* rutile TiO2 [P4_2/mnm], [110] axis strained uniaxially by +3%: PBEsol (remark: without LO-TO splitting) highest phonon wavenumber at q = 0 (without LO–TO splitting) 770 cm^-1; vs experiment: unstrained TiO2 (rutile, P42/mnm): highest zone-centre phonon 24.78 THz (B2g mode, Raman scattering)
* In2AlP3 [P3m1]: PBEsol (remark: without LO-TO splitting) highest phonon wavenumber at q = 0 (without LO–TO splitting) 426 cm^-1
* Al1 B1 In2 N4 [Pm]: PBEsol (remark: without LO-TO splitting) highest phonon wavenumber at q = 0 (without LO–TO splitting) 984 cm^-1
* Al2 As1 Ga1 Sb2 [P3m1], (0001) biaxial strain, ε = -1.5%: PBE (remark: without LO-TO splitting) highest phonon wavenumber at q = 0 (without LO–TO splitting) 347 cm^-1
* Hf3 In1 Zr4 [Pmm2]: MACE-MPA-0 (machine-learned potential) (remark: without LO-TO splitting) highest phonon wavenumber at q = 0 (without LO–TO splitting) 127 cm^-1
* Cu2 Fe1 Se3 [P-6m2]: MACE-MPA-0 (machine-learned potential) (remark: not the ground state; without LO-TO splitting) highest phonon wavenumber at q = 0 (without LO–TO splitting) 241 cm^-1
* CeCuSiH [P-3m1]: SevenNet-l3i5+D3(BJ) (machine-learned potential) (remark: without LO-TO splitting) highest phonon wavenumber at q = 0 (without LO–TO splitting) 1290 cm^-1
* Al1 Ga3 N3 Sb1 [Pmm2]: LDA (remark: without LO-TO splitting) highest phonon wavenumber at q = 0 (without LO–TO splitting) 719 cm^-1
* ordered AlSb0.75As0.25 [P-43m]: PET-OMat-S (machine-learned potential) (remark: without LO-TO splitting) highest phonon wavenumber at q = 0 (without LO–TO splitting) 341 cm^-1
* Li4SrTe2Br2 [P4/mmm]: SevenNet-0+D3(BJ) (machine-learned potential) (remark: without LO-TO splitting) highest phonon wavenumber at q = 0 (without LO–TO splitting) 345 cm^-1
* Al2 Ba1 O6 Ti1 [P4/mmm]: MACE-MPA-0 (machine-learned potential) (remark: without LO-TO splitting) highest phonon wavenumber at q = 0 (without LO–TO splitting) 895 cm^-1
* ordered AlP0.5As0.5 [R3m], (0001) biaxial strain, ε = -1.2%: PBEsol (remark: without LO-TO splitting) highest phonon wavenumber at q = 0 (without LO–TO splitting) 423 cm^-1
* sinoite (Si2N2O), at 8 GPa: PBEsol (remark: without LO-TO splitting) highest phonon wavenumber at q = 0 (without LO–TO splitting) 1065 cm^-1
* TaVC2 [P4/mmm]: PET-OMAD-S (machine-learned potential) (remark: without LO-TO splitting) highest phonon wavenumber at q = 0 (without LO–TO splitting) 694 cm^-1
* Nb2CIn MAX phase: PBEsol (remark: without LO-TO splitting) highest phonon wavenumber at q = 0 (without LO–TO splitting) 651 cm^-1
* cubic SrZrO3 [Pm-3m]: PET-OMAD-S (machine-learned potential) (remark: without LO-TO splitting) highest phonon wavenumber at q = 0 (without LO–TO splitting) 555 cm^-1